Calculated properties

Q: What does Stillinger-Weber (force field) give for rhombohedral Hg$_5$Se$_4$Te (R3m)?
A: The arithmetic mean of the Voigt and Reuss shear moduli is 17.07 GPa, the isotropic Young's modulus in the Voigt–Reuss–Hill (VRH) scheme is 45.85 GPa, the elastic stiffness constant C$_{11}$ is 72.19 GPa, the elastic stiffness constant C$_{12}$ is 37.06 GPa, the elastic stiffness constant C$_{13}$ is 35.26 GPa and the elastic stiffness constant C$_{33}$ is 78.01 GPa.

Q: What does DFT-r2SCAN give for Ti2Cr (Cmcm) (-1% biaxial strain in the (001) plane)?
A: The longest Cr bond length in the first coordination shell is 2.443 Å and the out-of-plane strain normal to (001) is 0.971 %.

Q: What does PBEsol+DMFT give for tetragonal CaNiZnAl$_2$ (I4mm)?
A: The calculated E$_{gap}$ is 0.00 eV.

Task: estimate the GFN1-xTB (tight binding) result for trigonal NbSi$_4$C$_5$ (P3m1).
Answer: cell volume per atom 11.8 Å^3/atom